## AuSe4S2Br2 (P-1), (010) surface
r²SCAN+rVV10 results
work function: 6.1 eV

## WO2F (C2/c)
Boltzmann equation in r²SCAN+U results
remark: without scattering by spins
ratio of the best direction's lattice thermal conductivity to the worst's at 300 K by the Boltzmann equation in r2SCAN+U: 1.24
lattice thermal conductivity in its worst direction at 300 K by the Boltzmann equation in r2SCAN+U: 10.29 W/(m K)
mean lattice thermal conductivity at 300 K by the Boltzmann equation in r2SCAN+U: 11.79 W/(m K)
mean lattice thermal conductivity in r2SCAN+U at 300 K in grains of 50 nm: 9.3 W/(m K)